| Compound | Symmetry | Case | Functional | Net moment [μB per atom] |
|---|---|---|---|---|
| MnRhPtGa | F-43m, no. 216 | same cell size and shape as MnRhPtAl | r2SCAN-L | 1.19 |
| MnAl | Pm-3m | -0.8% biaxial strain in the (110) plane | optPBE-vdW | 0.92 |